Computed values

Formula	Case	Functional	Remark	Bond length averaged over the stretching bonds [Å]
α-cristobalite SiO2(101) surface with 4.9 OCH3/nm²	band of the symmetric C-H stretch of CH3 bonded to O (8 modes per cell), 1.6 nm² cell	rev-vdW-DF2	-	1.104
otherwise H-passivated Si(001)-(2×1) surface	band of the Ge-H stretch of GeH bonded to Ge and two Si (2 modes per cell) at the reacting site after the step Cl* + H* → HCl(g) (with one atom from each of two neighbouring top atoms that aren't dimerised (GeH-Cl and GeH-H); each site atom also has an outer H), 2.4 nm² cell	PBEsol	the product may have lower forms	1.546